DFT results

Crystal, System, Functional, Softest optical mode frequency at q = 0 (negative if unstable) [cm-1]
δ-Sb2Te, "ε_biax = +1.5% in the (10-10) plane, all other strains zero", rVV10, 21.25